[r²SCAN] IrPt3Si2 (P-4m2): formation energy per atom = -0.79 eV per atom